Calculated properties

Crystal & Space group & Case & Method & Remark & Result & experiment \\
\hline
CaBi & P4/mmm, no. 123 & neutral missing Bi atom (v$_\text{Bi}$), 32-atom cell & DFT (PBEsol) & - & density of electronic states g(E) within roughly 0.4 eV on either side of the Fermi level 0.392 states/eV per atom & - \\
L21 MnCo$_{2}$Ge & - & - & DFT (LDA) & - & density of electronic states g(E) within roughly 0.4 eV on either side of the Fermi level 0.530 states/eV per atom; spin polarization ratio near the Fermi energy 26.63 %; maximum site-projected spin moment 2.926 μ_B & ordered moment = 3.61 μB (for Mn, spin moment, neutron scattering) \\
Mg$_{2}$LaSi$_{2}$ & P4/mmm, no. 123 & neutral missing Si atom (v$_\text{Si}$), 40-atom cell & optB88-vdW & - & density of electronic states g(E) within roughly 0.4 eV on either side of the Fermi level 0.303 states/eV per atom & - \\
double perovskite Ba$_{2}$FeWO$_{6}$ & Fm$\bar{3}$m, no. 225 & Au at the Fe position (Au$_\text{Fe}$), 1 in 4 & r2SCAN+rVV10 & doubtful: the run may have ended in a false, metastable or unconverged electronic or spin state & density of electronic states g(E) within roughly 0.4 eV on either side of the Fermi level 0.215 states/eV per atom; spin polarization ratio near the Fermi energy -76.19 % & - \\